Calculated properties

optB88-vdW gives tetragonal LaAg3Ga [I4mm] a calculated band gap of 0.0 eV.